Simulation summary

- Er2Zr2O7 (C2/m): DFT-PBEsol length of lattice vector a 6.897 Å, b lattice parameter 9.339 Å, length of lattice vector c 5.525 Å, density 5.951 g/cm^3, mean nearest-neighbour distance 2.021 Å, β (conventional cell) 99.53 deg [experimental value: Er2Zr2O7 (fluorite, Fm-3m): density = 7.471 g/cm³ (ceramic, theoretical density)]
- Hf2Ti3Si4 (P21/c), Al substituting for Si (next to 3 Hf, 1 Si and 5 Ti), 6.25% Al: DFT-r2SCAN length of lattice vector a 6.788 Å, b lattice parameter 6.800 Å, length of lattice vector c 6.611 Å, mean distance between the dopant and its 9 nearest neighbours 2.680 Å, atomic volume change ΔΩ/Ω0 0.712 %
- Al1 Si2 Y1 (P-3m1): DFT-r2SCAN length of lattice vector a 4.110 Å, length of lattice vector c 10.74 Å, density 3.636 g/cm^3, mean nearest-neighbour distance 2.580 Å, minimum interatomic distance 2.378 Å
- Mg3 O8 Si2 Zn1 (R-3m), substitutional sulfur on the oxygen site (3-fold site), 1 out of 16: DFT-r2SCAN length of lattice vector a 5.852 Å, length of lattice vector c 14.09 Å, mean dopant–nearest-neighbour distance 2.043 Å, atomic volume change ΔΩ/Ω0 5.840 %
- Ga1 Hf2 Zn2 (P4/mbm), substitutional tin on the gallium site, 1 out of 6: DFT-r2SCAN length of lattice vector a 6.491 Å, length of lattice vector c 4.141 Å, mean distance between the dopant and its 4 nearest neighbours 2.629 Å, atomic volume change ΔΩ/Ω0 1.291 %
- Ti3CrN4 (R-3m): DFT-PBEsol length of lattice vector a 2.973 Å, length of lattice vector c 28.41 Å, density 5.766 g/cm^3, mean nearest-neighbour distance 2.078 Å, minimum interatomic distance 2.044 Å
- Rb2TeN2 (C2/c): DFT-r2SCAN length of lattice vector a 10.57 Å, b lattice parameter 6.086 Å, length of lattice vector c 10.57 Å
- half-Heusler ScNiSb, substitutional hafnium on the scandium site, 12.5% Hf substitution: DFT-r2SCAN length of lattice vector a 6.079 Å, mean distance between the dopant and its 4 nearest neighbours 2.587 Å, atomic volume change ΔΩ/Ω0 -0.216 %
- Mg1 Ti1 Zn2, slab cut parallel to the (110) plane, ~9 Å thick: DFT-PBEsol length of lattice vector a 4.453 Å, b lattice parameter 6.298 Å, mean nearest-neighbour distance 2.665 Å, separation of the outermost nuclei along the surface normal 7.187 Å
- AgNCO (P21/m), Re substituting for Ag, 1 in 8: r2SCAN+rVV10 length of lattice vector a 3.254 Å, b lattice parameter 6.072 Å, length of lattice vector c 5.825 Å, mean distance between the dopant and its 2 nearest neighbours 1.982 Å, atomic volume change ΔΩ/Ω0 2.437 %
- Cd5 S8 Te2 Zn5 (P1), substitutional indium on the cadmium site (site 5 of 5), 1 out of 10: DFT-r2SCAN length of lattice vector a 4.104 Å, b lattice parameter 8.193 Å, length of lattice vector c 14.72 Å, mean distance between the dopant and its 4 nearest neighbours 2.588 Å, atomic volume change ΔΩ/Ω0 0.801 %
- BaGe7P12 (R-3), Pb substituting for Ge (6-fold site), 7.14% Pb: DFT-HSE06 length of lattice vector a 12.80 Å, length of lattice vector c 9.342 Å, mean distance between the dopant and its 6 nearest neighbours 2.763 Å, atomic volume change ΔΩ/Ω0 1.754 %
- Pd1 Ti5 (Cmmm), substitutional tungsten on the titanium site (site 3 of 3), 2.22% W substitution: DFT-r2SCAN length of lattice vector a 4.430 Å, b lattice parameter 13.79 Å, length of lattice vector c 3.226 Å, mean distance between the dopant and its 14 nearest neighbours 2.936 Å, atomic volume change ΔΩ/Ω0 -0.254 %
- Mg6 Ti1 Y1 (P4/mmm): DFT-PBEsol length of lattice vector a 6.417 Å, length of lattice vector c 4.369 Å
- Mo1 S1 Se7 W3 (Pm): r2SCAN+rVV10 length of lattice vector a 5.689 Å, b lattice parameter 3.286 Å, length of lattice vector c 13.07 Å
- ordered AlAs₀.₂₅Sb₀.₇₅ (I-42m), substitutional tin on the aluminum site (site 1 of 2), 1 out of 16: DFT-r2SCAN length of lattice vector a 6.095 Å, length of lattice vector c 24.25 Å, mean distance between the dopant and its 4 nearest neighbours 2.828 Å, atomic volume change ΔΩ/Ω0 1.686 %